DFT results

With PET-OMat-S (machine-learned potential), we obtain for PbSnSTe (Pmmn) (-1.2% uniaxial strain along [001]) a strain energy Es of 0.419 meV atom⁻¹ and a uniaxial stress σ (positive in tension) of -0.398 GPa. Calculations on orthorhombic Mn-Fe-Pt-Co compound MnFePtCo5 (Pmmm, No. 47) (+1% uniaxial deformation along [010]) with MACE-MPA-0 (machine-learned potential) yield a strain energy Es of 0.904 meV atom⁻¹ and a uniaxial stress σ (positive in tension) of 2.331 GPa. Calculations on orthorhombic hafnium zirconium titanium oxide Hf2ZrTiO8 (C222, No. 21) (-0.8% uniaxial deformation along [001]) with PBEsol yield a strain energy Es of 0.359 meV atom⁻¹ and a uniaxial stress σ (positive in tension) of -1.027 GPa. With MACE-MPA-0 (machine-learned potential), we obtain for monoclinic magnesium cadmium zinc oxide MgCd3Zn4O8 (Pm, No. 6) (+2.25% uniaxial deformation along [001]) a strain energy Es of 2.610 meV atom⁻¹ and a uniaxial stress σ (positive in tension) of 2.753 GPa. Calculations on rhombohedral lanthanum cadmium molybdenum oxide La2CdMoO6 (R-3, No. 148) ((0001) biaxial strain, ε = -1%) with MACE-MPA-0 (machine-learned potential) yield a strain energy Es of 2.309 meV atom⁻¹ and a half-trace of the in-plane stress tensor (compression negative) of -2.603 GPa. With GFN1-xTB (tight binding), we obtain for trigonal gallium aluminum nitride Ga3AlN4 (P3m1, No. 156) (-0.75% uniaxial deformation along [0001]) a strain energy Es of 0.390 meV atom⁻¹ and a uniaxial stress σ (positive in tension) of -1.315 GPa. With MACE-MPA-0 (machine-learned potential), we obtain for rhombohedral Rh-Co compound RhCo (R-3m, No. 166) (-0.8% uniaxial deformation along [0001]) a strain energy Es of 0.921 meV atom⁻¹ and a uniaxial stress σ (positive in tension) of -2.841 GPa. With GFN1-xTB (tight binding), we obtain for the gallium arsenide GaAs ((110)-plane biaxial strain: +1.5%, cell clamped out of plane) a strain energy Es of 4.301 meV atom⁻¹ and a half-trace of the in-plane stress tensor (compression negative) of 1.856 GPa. With PBE, we obtain for monoclinic indium gallium aluminum oxide InGaAl2O6 (Cm, No. 8) ((100)-plane biaxial strain: +3%, cell clamped out of plane) a strain energy Es of 22.02 meV atom⁻¹ and a half-trace of the in-plane stress tensor (compression negative) of 10.20 GPa. Calculations on a freestanding sheet of GeBiSbTe4 (uniaxial Δa/a0 = +3% at fixed transverse dimensions, with a the shortest lattice vector) with PET-MAD-S 1.6 (machine-learned potential) yield a strain energy Es of 4.717 meV atom⁻¹ and a uniaxial stress (tension positive) of 2.152 N/m. Calculations on orthorhombic SnSiO4 (Cmmm, No. 65) ((100) biaxial strain, ε = -3%) with PBEsol yield a strain energy Es of 32.94 meV atom⁻¹ and a half-trace of the in-plane stress tensor (compression negative) of -18.34 GPa. Calculations on tetragonal zirconium iron boride Zr2FeB2 (P4/mbm, No. 127) ([001]–[100] shear strain: +2.4%) with MACE-MPA-0 (machine-learned potential) yield a strain energy Es of 2.546 meV atom⁻¹ and a tangential stress of 2.704 GPa. With PBE+D3(BJ), we obtain for trigonal HfSSe (P3m1, No. 156) ((0001) biaxial strain, ε = +1.5%) a strain energy Es of 4.137 meV atom⁻¹ and a half-trace of the in-plane stress tensor (compression negative) of 2.190 GPa. Calculations on SiGeC14 (Imm2) (+3% biaxial strain in the (001) plane) with PBE (remark: doubtful) yield a strain energy Es of 27.76 meV atom⁻¹. Calculations on rhombohedral La2NP (R-3m, No. 166) ((0001) biaxial strain, ε = -1.5%) with vdW-DF2 yield a strain energy Es of 5.811 meV atom⁻¹ and a half-trace of the in-plane stress tensor (compression negative) of -2.525 GPa. With GFN1-xTB (tight binding), we obtain for Ti2NbVN4 (C2/m) (+1.6% biaxial strain in the (100) plane) a strain energy Es of 5.646 meV atom⁻¹ and a half-trace of the in-plane stress tensor (compression negative) of 6.470 GPa. Calculations on rhombohedral CoNiC2O6 (R-3, No. 148) ((10-10) biaxial strain, ε = -1.6%) with PET-OMat-S (machine-learned potential) yield a strain energy Es of 3.645 meV atom⁻¹ and a half-trace of the in-plane stress tensor (compression negative) of -3.858 GPa. With rigid-ion Morse (force field), we obtain for trigonal magnesium zinc oxide MgZnO2 (P3m1, No. 156) ((0001) biaxial strain, ε = -3.6%) a strain energy Es of 23.73 meV atom⁻¹ and a half-trace of the in-plane stress tensor (compression negative) of -9.195 GPa. With MACE-MPA-0 (machine-learned potential), we obtain for Co3Cu2 (P-3m1) (+1.2% uniaxial strain along [0001]) a strain energy Es of 1.316 meV atom⁻¹ and a uniaxial stress σ (positive in tension) of 3.088 GPa. Calculations on cubic potassium rubidium manganese fluoride KRbMn2F6 (Fm-3m, No. 225) ((001) biaxial strain, ε = +1.5%) with CHGNet 0.3.0+D3(BJ) (machine-learned potential) yield a strain energy Es of 2.483 meV atom⁻¹ and a half-trace of the in-plane stress tensor (compression negative) of 1.645 GPa. Calculations on orthorhombic Nb3AsP2 (Imm2, No. 44) (+2% uniaxial deformation along [100]) with PET-OMat-S (machine-learned potential) yield a strain energy Es of 3.888 meV atom⁻¹ and a uniaxial stress σ (positive in tension) of 3.761 GPa. Calculations on RuNiSi4 (P4/mmm) (+3% biaxial strain in the (110) plane, other dimensions held) with SevenNet-l3i5 (machine-learned potential) (remark: doubtful: it relaxed to a cell whose proportions differ from the given one's by over 8%) yield a strain energy Es of 25.12 meV atom⁻¹ and a half-trace of the in-plane stress tensor (compression negative) of 8.914 GPa. With rigid-ion Morse (force field), we obtain for rhombohedral Zn2SnGeO6 (R3, No. 146) ((10-10) biaxial strain, ε = -0.8%) a strain energy Es of 1.654 meV atom⁻¹ and a half-trace of the in-plane stress tensor (compression negative) of -3.254 GPa. Calculations on rhombohedral cadmium titanium tin oxide Cd2TiSnO6 (R3, No. 146) ((0001) biaxial strain, ε = -1%) with PET-OMAD-S (machine-learned potential) yield a strain energy Es of 2.231 meV atom⁻¹ and a half-trace of the in-plane stress tensor (compression negative) of -2.920 GPa. Calculations on monoclinic Ga4Al4P3As5 (Pm, No. 6) (-0.8% uniaxial deformation along [010]) with GFN1-xTB (tight binding) yield a strain energy Es of 0.413 meV atom⁻¹ and a uniaxial stress σ (positive in tension) of -0.747 GPa. With PBEsol, we obtain for tetragonal yttrium scandium indium nitride YSc2InN4 (I-4m2, No. 119) (uniaxial [001] strain of -3%, laterally clamped) a strain energy Es of 13.86 meV atom⁻¹ and a uniaxial stress σ (positive in tension) of -12.44 GPa. With PET-MAD-S 1.6 (machine-learned potential), we obtain for 18H-SiC ((11-20) biaxial strain, ε = +2%) a strain energy Es of 12.77 meV atom⁻¹ and a half-trace of the in-plane stress tensor (compression negative) of 9.653 GPa. With PET-MAD-S 1.6 (machine-learned potential), we obtain for tetragonal lanthanum palladium copper antimonide La2PdCuSb4 (P-4m2, No. 115) ((001)-plane biaxial strain: +3%, cell clamped out of plane) a strain energy Es of 18.81 meV atom⁻¹ and a half-trace of the in-plane stress tensor (compression negative) of 3.708 GPa. Calculations on WMoO6 (P4mm) (+1.6% uniaxial strain along [100]) with MACE-MPA-0 (machine-learned potential) yield a strain energy Es of 2.129 meV atom⁻¹ and a uniaxial stress σ (positive in tension) of 2.957 GPa. With PBE, we obtain for monoclinic hafnium zirconium oxide HfZr2O6 (C2, No. 5) (uniaxial [001] strain of -3%, laterally clamped) a strain energy Es of 3.462 meV atom⁻¹ and a uniaxial stress σ (positive in tension) of -0.940 GPa. Calculations on monoclinic scandium indium aluminum oxide ScIn2AlO6 (Cm, No. 8) (-0.5% uniaxial deformation along [100]) with PBE yield a strain energy Es of 0.127 meV atom⁻¹ and a uniaxial stress σ (positive in tension) of -0.474 GPa. With PET-OMat-S+D3(BJ) (machine-learned potential), we obtain for tetragonal Na2CaOF2 (P4/mmm, No. 123) ((001) biaxial strain, ε = -1%) a strain energy Es of 1.086 meV atom⁻¹ and a half-trace of the in-plane stress tensor (compression negative) of -1.101 GPa.